Calculated properties

r2SCAN meta-GGA gives Cl at the coincidence interface of Ir(111) with Ti-terminated TiN(111) (one solute atom per 1.02 nm², matched at 16:13 surface cells, rotated by 13.9°, TiN strained by 0.8% and 0.8%) (remark: not checked against measurements; an idealized interface, with no sites tried inside the TiN; the conductor would break within itself first) a fracture-surface segregation energy of a solute in Ir, from a bulk substitutional site to the Ir fracture surface, negative if bound of -6.28 eV.
r2SCAN meta-GGA predicts that fcc Ir symmetric tilt Σ5 (210)/[001] GB with Cu solute (areal solute density 1/0.83 nm⁻²) (remark: not checked against measurements; the fracture surfaces are metastable) has an E(solute at its most stable site on either fracture surface) − E(solute on a substitutional site in bulk Ir) of -1.31 eV.